At the DFT-PBEsol level, Ni4Bi3Sb [P-6m2] (on the lattice of Pd4Bi3Sb) shows a DOS within ~0.2 eV of E_F of 0.737 states/eV per atom.
According to DFT-r2SCAN, rock-salt ClCs has a crystallographic density D_x of 3.248 g/cm3, an average nearest-neighbor distance ⟨d_NN⟩ of 3.504 Å, a lattice parameter a of 7.008 Å and a mean Cs-site bond distance (CN = 6) of 3.504 Å. As measured, ClCs (Fm-3m) has a density of 3.23 g/cm³ (halite type, high-temperature phase) and a = 7.02 Å (halite type, high-temperature phase).
At the DFT (LDA) level, 1T-Se2Ti [P-3m1] ((0001) biaxial strain, ε = -3.6%) shows a lowest zone-center optical phonon frequency (negative if imaginary) of 144.0 cm^-1.
At the PET-OMat-S (machine-learned potential) level, C3Ga2Zn2 [R3m] shows a B_0 of 123 GPa.